DFT results

Compound, System, Theory, Remark, Al-O distance in the transition state (breaking bond) [Å], Net Bader charge on the adsorbate in the transition state [e], Zero-point correction to the forward barrier [eV]
reaction Al(N(CH3)2)2(acac)* → Al(N(CH3)2)2* + acac* on Al-terminated Ni2Al3(10-11), acac: acetylacetonate, rev-vdW-DF2, the saddle has no imaginary mode on a rigid slab, 2.19, -2.85, -0.06